Simulation summary

Formula & Symmetry & Case & Method & Remark & Result & measured \\
\hline
rhombohedral Cd2SnGeO6 & R3, rhombohedral & bismuth on the germanium site, 1 of 4 replaced & GGA-PBE & - & energy of substitution 2.52 eV & - \\
AuTlSe2 & I-4m2 & (100) surface, 3.7 Å film & r2SCAN meta-GGA & - & mean distance to the closest neighbouring atom 2.543 Å; extent of the slab's atomic coordinates along the surface normal 2.143 Å; shortest interatomic distance d_min 2.372 Å & - \\
rhombohedral ScInAl2O6 & R3, rhombohedral & titanium on the scandium site, 1 of 4 replaced & GGA-PBEsol & - & a-axis lattice constant 5.121 Å; unit cell dimension c 13.54 Å; avg. dopant–NN distance (6 neighbors) 2.058 Å; change in average atomic volume -0.612 % & - \\
orthorhombic PtPd3Ni2Si3(010) slab & Amm2, orthorhombic & film thickness 21.2 Å & MACE-MPA-0 (machine-learned potential) & - & specific surface energy 1.70 J m-2 & - \\
BaSr & Pm-3m & - & PET-MAD-S 1.6 (machine-learned potential) & - & Debye characteristic temperature from elastic data 88.58 K & - \\
Na2Li2Ta3NbO12 & R3 & - & DFT-LDA & doubtful & me* 1.01 m₀ & - \\
triclinic Si6Ge3CSn2 & P1, triclinic & neutral carbon antisite on the germanium site (next to 1 C), 36-atom supercell & GGA-PBEsol & - & maximum host-atom displacement 0.439 Å & - \\
Pd(111) slab & - & film thickness 15.7 Å & EAM (force field) & - & specific surface energy 1.22 J m-2 & Pd (fcc, Fm-3m): mean surface energy 2.1 J/m² \\
tetragonal BaSc4Si3 & P4/mmm, tetragonal & neutral vacancy on the scandium sublattice, 32-atom supercell, referenced to the pure elements & GGA-PBE & - & defect formation energy 1.94 eV & - \\
tetragonal BaMg4Si3 & P4/mmm, tetragonal & neutral vacancy on the silicon sublattice (8-fold site), 32-atom supercell & GGA-PBE & - & density of electronic states g(E) within roughly 0.4 eV on either side of the Fermi level 0.263 states/eV per atom & - \\
milotaite (PdSbSe) & - & neutral nitrogen at an interstitial site, 24-atom supercell & AM05 & - & density of electronic states g(E) within roughly 0.4 eV on either side of the Fermi level 0.410 states/eV per atom & - \\
trigonal ZrVN2 & P-3m1, trigonal & niobium on the zirconium site, -4.5% biaxial strain in the (0001) plane (indexed on the ordered cell), 1 in 9 & PET-MAD-S 1.6 (machine-learned potential) & - & energy of substitution -0.18 eV & - \\